Simulation summary

LDA predicts that an α-CuInSe₂(110) slab (6.1 Å thick film) (remark: doubtful: it includes the strain energy of another functional's geometry) has a surface energy per unit area of 0.5 J m-2.
MS2 gives a cubic SnTe(110) slab (4.5 Å thick film) a surface energy per unit area of 0.2 J m-2.
PBEsol predicts that an alpha-Ta₂C(10-10) slab (13.4 Å thick film) has a surface energy per unit area of 4.0 J m-2.
PBEsol predicts that a theta-Al₂Cu(101) slab (I4/mcm) (9.5 Å thick film) (remark: doubtful: it includes the strain energy of another functional's geometry) has a surface energy per unit area of 1.5 J m-2.
r2SCAN+D3(BJ)-ATM predicts that the (110) surface of Mg3Zn2O5 (I4/mmm) (4.2 Å film) has a surface energy per unit area of 1.1 J m-2.
PBE gives the (11-20) surface of BaS (P63/mmc) (8.7 Å film) (remark: doubtful: it includes the strain energy of another functional's geometry) a surface energy per unit area of 0.6 J m-2.
PET-OMat-S (machine-learned potential) gives a Mo₅As₄(110) slab (I4/m) (6.8 Å thick film) a surface energy per unit area of 0.9 J m-2.
PBE+D3 gives a vacancy-ordered double perovskite Cs₂SnCl₆(111) slab (17.9 Å thick film) a surface energy per unit area of 0.2 J m-2.
PBE gives a TiN(110) slab (9.0 Å thick film) a surface energy per unit area of 2.6 J m-2.
PBE gives the (010) surface of TiPdSi2 (Pmn21) (17.2 Å film) (remark: doubtful: it includes the strain energy of another functional's geometry) a surface energy per unit area of 0.8 J m-2.
MACE-MPA-0 (machine-learned potential) gives the (11-20) surface of MgTiNi2Bi2 (R3m) (4.3 Å film) a surface energy per unit area of 0.8 J m-2.
PBEsol gives a hcp Mg(0001) slab (12.8 Å thick film) a surface energy per unit area of 0.6 J m-2. Experimentally, Mg (P63/mmc) has a mean surface energy of 0.79 J/m².
Stillinger-Weber (force field) gives a Cd₃HgZnTe₅(11-20) slab (R3m) (9.2 Å thick film) a surface energy per unit area of 0.6 J m-2.
PBE predicts that an InGa₂Al₂Sb₅(11-20) slab (R3m) (8.9 Å thick film) has a surface energy per unit area of 0.4 J m-2.
PBEsol+D3(BJ) gives the (010) surface of In2GaAs2Sb (Imm2) (13.1 Å film) (remark: doubtful: it includes the strain energy of another functional's geometry) a surface energy per unit area of 0.8 J m-2.
PBE predicts that a TaSiC₂(11-20) slab (R3m) (9.6 Å thick film) (remark: doubtful: it includes the strain energy of another functional's geometry) has a surface energy per unit area of 2.0 J m-2.